Calculations on orthorhombic K3CuGe4 (Pmmn, No. 59) with r2SCAN meta-GGA yield an electron mass (along c) of 0.30 m_e, an electron mass (along a) of 0.61 m_e and an electron mass (along b) of 0.89 m_e.

Calculations on hexagonal LaHPo (P-6m2, No. 187) with r2SCAN meta-GGA yield a hole mass (in the ab plane) of 0.74 m_e and a hole mass (along c) of 3.7 m_e.